Calculations on orthorhombic Mn-Fe-Pt compound MnFePt (space group Imm2, orthorhombic) with PBEsol (remark: not the ground state) yield a magnetic moment per atom of 1.96 μB per atom.

With HSE06, we obtain for orthorhombic magnesium cadmium oxide Mg3CdO4 (space group Cmmm, orthorhombic) (at 5 gigapascals) a calculated minimum vertical band gap of 4.297 eV.

Calculations on tetragonal HfGeS (space group P4/nmm, tetragonal) with rev-vdW-DF2 yield an average DOS within approximately ±0.2 eV of the Fermi level of 0.176 states/eV per atom.

With r2SCAN, we obtain for monoclinic Al3GaP2Sb2 (space group Cm, monoclinic) a mh* (harmonic average over directions) of 0.232 m_e.

Calculations on orthorhombic Sn2HfGeO8 (space group Cmm2, orthorhombic) with SCAN (remark: doubtful: it includes the strain energy of another functional's geometry) yield an enthalpy of formation of -2.34 eV/atom.

With HSE06, we obtain for chalcopyrite magnesium silicon arsenide (space group I-42d, tetragonal) ((001)-plane biaxial strain: +1.5%) an average volume per atom of 23.6 Å³ per atom.

With vdW-DF2, we obtain for LiSeSbS (space group Pm) (on the lattice of LiSeAsS) an average DOS within approximately ±0.2 eV of the Fermi level of 0.016 states/eV per atom.

With HSE06, we obtain for ilmenite-type zinc tin trioxide (space group R-3, rhombohedral) (uniaxial strain ε = +2.4% along [0001]) an average volume per atom of 11.6 Å³ per atom.